Pt4In7Fe (space group Fd-3m), far configuration by DFT-PBEsol → density of states within about 0.4 eV of the Fermi energy 0.500 states/eV per atom, total spin moment per cell 5.711 μB, largest atomic spin magnetic moment 3.094 μB
Fe5Co7 (space group P3m1) by DFT-PBEsol (remark: doubtful) → density of states within about 0.4 eV of the Fermi energy 1.391 states/eV per atom, spin polarisation near the Fermi level -9.27 %, largest atomic spin magnetic moment 2.115 μB
Ta5Mo3 (space group I4mm), Zr_Ta center (site 1 of 4), 1 out of 20 by DFT-PBEsol → density of states within about 0.4 eV of the Fermi energy 0.913 states/eV per atom
Nb3Si2 (space group P4/mbm), Hf_Nb center (6-fold site), 1 out of 18 by DFT-PBEsol → density of states within about 0.4 eV of the Fermi energy 0.575 states/eV per atom
Hf5Ga2Sb (space group Fmmm) by r2SCAN+SOC → density of states within about 0.4 eV of the Fermi energy 0.927 states/eV per atom
YCu2Bi2Te2O4 (space group I4/mmm), V_Bi^{0} center, 33-atom supercell by r2SCAN+rVV10 → density of states within about 0.4 eV of the Fermi energy 0.366 states/eV per atom
Ca2TaIr4Ga3 (space group C222) by vdW-DF2 → density of states within about 0.4 eV of the Fermi energy 0.541 states/eV per atom
A15 Nb3Ir, Lu_Nb center, 1 out of 24 by DFT-HSE06 → density of states within about 0.4 eV of the Fermi energy 0.447 states/eV per atom
PtGaGe (space group F-43m), neutral Ge-on-Pt antisite, 24-atom cell by r2SCAN+D3(BJ)-ATM+SOC → density of states within about 0.4 eV of the Fermi energy 0.288 states/eV per atom
La2Pt3Zn4In (space group P-4m2), In_La^{0} center, 30-atom supercell by DFT-HSE06 → density of states within about 0.4 eV of the Fermi energy 0.415 states/eV per atom
D019 WIr3 (space group P63/mmc), In substituting for W, 1 in 6 by DFT-HSE06 → density of states within about 0.4 eV of the Fermi energy 0.334 states/eV per atom
TiPd4Al3 (space group R-3m) by AM05 → density of states within about 0.4 eV of the Fermi energy 0.557 states/eV per atom
Zr4Zn3Al (space group P4/mmm), V_Zn^{0} center (site 1 of 2), 32-atom supercell by optB88-vdW → density of states within about 0.4 eV of the Fermi energy 0.792 states/eV per atom
SrPd4Si (space group Pmma) by DFT-PBEsol → density of states within about 0.4 eV of the Fermi energy 0.344 states/eV per atom
Ti2MoSb (space group P4/mmm), Ta_Ti center, 1 out of 16 by DFT-PBEsol → density of states within about 0.4 eV of the Fermi energy 0.707 states/eV per atom
HfZr3N (space group Pm-3m) by vdW-DF3-opt1 → density of states within about 0.4 eV of the Fermi energy 0.831 states/eV per atom
La6IrTe2 (space group P-62m) by optPBE-vdW → density of states within about 0.4 eV of the Fermi energy 1.102 states/eV per atom
Mg2Cu3Ge (space group P63/mmc), Cd_Mg center, 1 out of 12 by SCAN+rVV10 → density of states within about 0.4 eV of the Fermi energy 0.203 states/eV per atom
Hf5Se7Te3 (space group P3m1), V_Te^{0} center (site 1 of 3), 45-atom supercell by r2SCAN+D3(BJ) → density of states within about 0.4 eV of the Fermi energy 0.290 states/eV per atom
La3Cu8Zn (space group P3m1), Zn_Cu^{0} center (next to 6 Cu, 5 La and 1 Zn), 36-atom supercell by r2SCAN+SOC → density of states within about 0.4 eV of the Fermi energy 0.534 states/eV per atom
Sc2TiGa9 (space group P4/mmm), neutral Ga vacancy (site 2 of 4), 24-atom cell by DFT-r2SCAN → density of states within about 0.4 eV of the Fermi energy 0.354 states/eV per atom
Mo6NiGa (space group Pm-3) by DFT-r2SCAN → density of states within about 0.4 eV of the Fermi energy 0.738 states/eV per atom
NiGaSn (space group F-43m), neutral Sn interstitial, 24-atom cell by DFT (LDA) → density of states within about 0.4 eV of the Fermi energy 0.362 states/eV per atom
YCuP (space group I41md), La substituting for Y, 1 in 10 by rev-vdW-DF2 → density of states within about 0.4 eV of the Fermi energy 0.433 states/eV per atom